Computed values

[transition-state theory on HSE06-D3(BJ)//r2SCAN+rVV10] SiOCH, modeled as methylated amorphous SiO2 with 2.8 Si-CH3 and 1.4 OH per nm², pentakis(dimethylamido)tantalum adsorbed on a full inhibitor layer of bis(dimethylamino)dimethylsilane (bound by SiMe2(NMe2)2 + H* → SiC4H12N* + C2H7N; 0.7 per nm²), in-plane cell area 1.45 nm² (remark: not checked against measurements; one patch of a glass that a learned potential made; the slab may have a lower form; with estimated vibrations): decadic logarithm of the molecular desorption rate constant in s⁻¹ at 150 °C = 10.9, decadic logarithm of the molecular desorption rate constant in s⁻¹ at 250 °C = 12.6